Simulation summary

| Formula | Space group | System | Theory | Remark | Result |
|---|---|---|---|---|---|
| β-Si3N4 | P63/m | C_{Si}, N↑ − N↓ equivalent to 0 μB at q = 0 and 1 μB at q = -1 | r2SCAN + one-dimensional multiphonon theory with HSE06 coupling | one charge is never the lowest (negative U); other routes probably dominate; such values missed their lab check badly, and real capture can be far faster | direct multiphonon capture cross-section at 300 K (hole capture at charge -1) 2.2e-24 cm² |
| hydroxylated wurtzite ZnO(10-10), with 3.0 terminal OH, 3.0 bridging OH and 3.0 H2O per nm² | - | surface O atom (bonded to H, and to Si of the adsorbate; accepting an H bond from O, donating an H bond to Cl; 0.9 Å above the adsorbate-free surface's top heavy atom) beside reacted SiMe3Cl (split into C3H10OSi (with OH from the slab, with no bond to the surface) and Cl (on Zn)), coverage 0.75 per nm² | r2SCAN ΔSCF on r2SCAN+rVV10 geometries | its lab check passed, but had no case like this; other products may be lower | core-level O 1s binding energy (from the vacuum level of the adsorbate-free surface, calibrated to one measured line) 536.87 eV; core-level O 1s binding-energy shift (relative to the substrate's own line) 1.91 eV; initial-state part of the O 1s shift (relative to the substrate's own line) 0.19 eV; final-state (screening) part of the O 1s shift (relative to the substrate's own line) 1.72 eV |
| Ge(100)-2×1 surface saturated with H–Ge–Ge–OH dimers, all oriented the same way within a row | - | surface O atom (bonded to H and Ge, and to Al of the adsorbate; 0.1 Å below the adsorbate-free surface's top heavy atom) beside the adsorbed product of the step O-H* + AlMe2(OiPr) → O-AlMe(OiPr)* + CH4, adsorbate coverage of 0.78 per nm² | r2SCAN ΔSCF on r2SCAN+rVV10 geometries | its lab check passed, but had no case like this; the product may have lower forms | core-level O 1s binding energy (from the vacuum level of the adsorbate-free surface, calibrated to one measured line) 537.46 eV |
| m-ZrO2 | - | N_{O}-La_{Zr} pair, charge -1, spin 1/2, on the O site with 4 Zr at a mean 2.21 Å, about C1 symmetry, nucleus: N with 3 Zr at 2.19 to 2.28 Å and 1 La at 2.44 Å, part of the defect and with the most spin | PBEsol on HSE06 geometries | this charge is never the stable one | isotropic ¹⁴N hyperfine coupling a 14.8 MHz; axial ¹⁴N hyperfine coupling b (A∥ = a + 2b) 31.6 MHz; quadrupole coupling eQVzz/h of ¹⁴N 4.97 MHz; net spin on the atom (in its Voronoi cell) 0.710 electrons |